DFT results

Q: What does r2SCAN give for Zn2Cd2MgS5 (Cm)?
A: The directionally averaged hole effective mass (harmonic mean) is 0.500 mₑ.